| crystal | space group | system | functional | C44 [GPa] | Poisson's ratio (Hill) | longitudinal sound speed in the polycrystalline material [km s⁻¹] | transverse elastic wave velocity in the polycrystal [km s⁻¹] | Debye temperature (elastic) [K] |
|---|---|---|---|---|---|---|---|---|
| strontium lead oxide Sr2PbO4 | I4/mmm | pressurized to 4 GPa | PET-OMat-S (machine-learned potential) | 52.57 | 0.286 | 5.325 | 2.916 | 382.9 |